Formula	System	Theory	Mean Sn-O bond length [Å]	Shortest intermolecular O···C distance [Å]	Shortest H···H contact between neighboring molecules [Å]	Shortest intermolecular O···H distance [Å]
solid Sn(C5H10NO2)4 (C5H10NO2 has SMILES CCN(CC)C(=O)[O-])	molecular solid, space group: C2/c, formula units per primitive cell: 2	rev-vdW-DF2	2.218	3.00	2.18	2.55